Crystal & Symmetry & Case & Functional & Result \\
\hline
In4GaP2Sb3 & P1 & point defect Zn_{In} (site 1 of 4), 1 of 16 replaced & r2SCAN & lattice constant a 4.339 Å; lattice constant b 6.181 Å; lattice constant c 11.60 Å; mean distance from the doped site to its 4 nearest neighbours 2.498 Å; change in volume per atom -1.501 % \\
MgAl2Se4 & R-3m & sheet, thickness of 2 layers & r²SCAN+D3(BJ) & electron affinity 3.3 eV \\